Simulation summary

* Li4UO5 (space group I4/m): r2SCAN+U net magnetization 0.00 μB per atom
* MnNiO$_{3}$ (space group No. 19): r2SCAN+rVV10 net magnetization 0.00 μB per atom [expt.: MnNiO3 (R-3): saturation moment per atom 0.152 μB (0 K)]
* Ag2Be3Te4 (space group P-4m2): DFT-r2SCAN net magnetization 0.00 μB per atom
* manganese dioxide (space group No. 60): r2SCAN+U+rVV10 net magnetization 0.00 μB per atom
* Cu$_{3}$AgGe$_{4}$O$_{12}$ (space group No. 10): DFT-r2SCAN net magnetization 0.00 μB per atom
* Yb2CH2 (space group P-3m1): DFT-r2SCAN net magnetization 0.00 μB per atom
* OsMgLi$_{4}$O$_{6}$ (space group No. 5): DFT-r2SCAN (remark: the magnetic order is undecided) net magnetization 0.00 μB per atom
* PtGdCe (space group No. 62): DFT-r2SCAN net magnetization 0.00 μB per atom